crystal & symmetry & method & volume [Å³/atom] \\
\hline
Y$_4$MnRe$_5$Ni$_2$Si$_8$ & I-42m & SevenNet-l3i5 (machine-learned potential) & 16.7 \\